* tetragonal Al5 Co4 Ta1(101) (No. 123), 11.1 Å slab: PBEsol average DOS within approximately ±0.2 eV of the Fermi level 0.649 states/eV per atom
* hexagonal Al2 Sr1(11-20) (No. 191), 13.9 Å slab: PBEsol average DOS within approximately ±0.2 eV of the Fermi level 0.747 states/eV per atom
* monoclinic Ge1 N2 Sr6(010) (No. 12), 5.3 Å slab: PBEsol average DOS within approximately ±0.2 eV of the Fermi level 0.469 states/eV per atom
* La2Ni (C2/m), (110) surface, 3.5 Å film: r2SCAN average DOS within approximately ±0.2 eV of the Fermi level 1.012 states/eV per atom
* trigonal Co3 Fe2 Ga1(10-10) (No. 164), 6.9 Å slab: LDA average DOS within approximately ±0.2 eV of the Fermi level 0.849 states/eV per atom, largest on-site spin moment 2.923 μ_B
* La1 Sc1 Se2, slab cut parallel to the (11-20) plane, ≈12-Å-thick layer, indices in the ordered crystal's lattice basis: HSE06 average DOS within approximately ±0.2 eV of the Fermi level 0.390 states/eV per atom
* monoclinic Cu4 Hf2 Ni3 (No. 12): r2SCAN average DOS within approximately ±0.2 eV of the Fermi level 0.423 states/eV per atom
* tetragonal Al4 Pt1 Rh3(110) (No. 123), 6.2 Å slab: r²SCAN+SOC average DOS within approximately ±0.2 eV of the Fermi level 0.490 states/eV per atom
* tetragonal As1 Sc1 Sr1(100) (No. 139), 6.6 Å slab: HSE06 average DOS within approximately ±0.2 eV of the Fermi level 0.626 states/eV per atom
* Hf3Pt2PdZnIn2, (010) film, about 13 Å thick ({10-10} on the underlying hexagonal axes): HSE06 average DOS within approximately ±0.2 eV of the Fermi level 0.450 states/eV per atom
* tetragonal Si1 Ti8(100) (No. 139), 4.3 Å slab: PBEsol average DOS within approximately ±0.2 eV of the Fermi level 1.419 states/eV per atom
* TiTaWRu (P4mm): r2SCAN average DOS within approximately ±0.2 eV of the Fermi level 0.567 states/eV per atom, average Fermi velocity 4.698 10⁵ m/s
* Al1 Co2 Ir1, slab cut parallel to the (110) plane, thickness ≈ 7 Å: PBEsol average DOS within approximately ±0.2 eV of the Fermi level 1.296 states/eV per atom, degree of spin polarisation around EF -14.40 %, largest on-site spin moment 0.658 μ_B
* cubic Ru1 Ta3(110) (No. 225), 9.0 Å slab: TASK average DOS within approximately ±0.2 eV of the Fermi level 0.814 states/eV per atom
* Au3InSb2 (I4/mmm), (100) surface, 7.9 Å film: HSE06 (remark: doubtful) average DOS within approximately ±0.2 eV of the Fermi level 0.454 states/eV per atom
* Zr3N (R-3c), (11-20) surface, 14.0 Å film: vdW-DF-cx average DOS within approximately ±0.2 eV of the Fermi level 0.845 states/eV per atom
* trigonal Ba2 S3 Y1 (No. 164): r²SCAN+rVV10 average DOS within approximately ±0.2 eV of the Fermi level 0.293 states/eV per atom
* tetragonal In1 Nb1 Zr2(110) (No. 123), 7.5 Å slab: LDA (VWN) average DOS within approximately ±0.2 eV of the Fermi level 1.190 states/eV per atom
* trigonal Pd7 Pt2 (No. 162): r2SCAN average DOS within approximately ±0.2 eV of the Fermi level 1.987 states/eV per atom
* rhombohedral Cl1 Er1 H1 (No. 166): r²SCAN+D3(BJ) average DOS within approximately ±0.2 eV of the Fermi level 2.074 states/eV per atom, degree of spin polarisation around EF -97.12 %, largest on-site spin moment 2.785 μ_B
* TaCo2Ni (R-3m), (0001) surface, 6.2 Å film: LDA+SOC average DOS within approximately ±0.2 eV of the Fermi level 1.144 states/eV per atom, largest on-site spin moment 0.681 μ_B, maximum absolute local orbital moment 0.028 μ_B
* monoclinic Ta1 W5 (No. 12): PBEsol average DOS within approximately ±0.2 eV of the Fermi level 0.380 states/eV per atom
* Ge1 Hf1 Nb2, slab cut parallel to the (001) plane, thickness ≈ 8 Å, indices referred to the ordered cell, Ta substituted for the outermost Nb: HSE06 average DOS within approximately ±0.2 eV of the Fermi level 0.675 states/eV per atom
* tetragonal Fe1 Zn1 (No. 123): r2SCAN average DOS within approximately ±0.2 eV of the Fermi level 0.395 states/eV per atom, average Fermi velocity 5.943 10⁵ m/s, degree of spin polarisation around EF -36.23 %, largest on-site spin moment 2.739 μ_B
* tetragonal B2 Co1 La1 Ru1(100) (No. 119), 11.3 Å slab: r2SCAN average DOS within approximately ±0.2 eV of the Fermi level 0.502 states/eV per atom
* tetragonal As4 Bi1 La5(110) (No. 139), 12.4 Å slab: rev-vdW-DF2 average DOS within approximately ±0.2 eV of the Fermi level 0.100 states/eV per atom
* rhombohedral Ni2 Se3 Te1 (No. 166), 2D form, number of layers: 1: optPBE-vdW (remark: doubtful) average DOS within approximately ±0.2 eV of the Fermi level 0.570 states/eV per atom
* rhombohedral Co1 Cu2 Ni1(11-20) (No. 166), 6.2 Å slab: HISS (remark: doubtful: the cells may be in different spin or electronic states, so their differences needn't come from the stated change) average DOS within approximately ±0.2 eV of the Fermi level 0.240 states/eV per atom, degree of spin polarisation around EF -6.75 %, largest on-site spin moment 2.007 μ_B
* tetragonal Mn2 Pu1 Si2 (No. 139): mBEEF (remark: doubtful) average DOS within approximately ±0.2 eV of the Fermi level 1.480 states/eV per atom, degree of spin polarisation around EF 73.77 %, largest on-site spin moment 5.286 μ_B
* Au2Cu (I4/mmm), (001) surface, 22.9 Å film: r²SCAN+rVV10 (remark: doubtful) average DOS within approximately ±0.2 eV of the Fermi level 0.245 states/eV per atom
* hexagonal N2 P1 Sn1 Ti4(11-20) (No. 187), 4.7 Å slab: r2SCAN average DOS within approximately ±0.2 eV of the Fermi level 0.570 states/eV per atom
* Sc1 Sn1 Sr1, slab cut parallel to the (100) plane, thickness ≈ 7 Å, indices referred to the ordered cell, Zr substituted for the outermost Sc: r2SCAN average DOS within approximately ±0.2 eV of the Fermi level 1.286 states/eV per atom